In2AlAs3 (Imm2) by PET-OMAD-S (machine-learned potential) → mean lattice thermal conductivity at 300 K 12.96 W/(m K), mean lattice thermal conductivity at 300 K with a single isotope of each element 12.98 W/(m K)
ordered Mg0.2Zn0.8S0.2Se0.8 (R3m) by DFT-PBEsol (remark: doubtful) → mean lattice thermal conductivity at 300 K 10.77 W/(m K), lattice thermal conductivity across the c axis at 300 K 11.79 W/(m K), lattice thermal conductivity along the c axis at 300 K 8.731 W/(m K), mean lattice thermal conductivity at 300 K with a single isotope of each element 11.21 W/(m K)
Ga2BAs3 (P3m1) by PET-OMat-S (machine-learned potential) → mean lattice thermal conductivity at 300 K 17.03 W/(m K), lattice thermal conductivity across the c axis at 300 K 17.34 W/(m K), lattice thermal conductivity along the c axis at 300 K 16.41 W/(m K), mean lattice thermal conductivity at 300 K with a single isotope of each element 17.34 W/(m K)
HfO2 (Pca21), -1.5% uniaxial strain along [001] by PET-MAD-S 1.6 (machine-learned potential) → mean lattice thermal conductivity at 300 K 11.85 W/(m K), mean lattice thermal conductivity at 300 K with a single isotope of each element 11.89 W/(m K) [expt.: unstrained HfO2 (phase not stated): thermal conductivity = 1.1 W/(m K) (298 K)]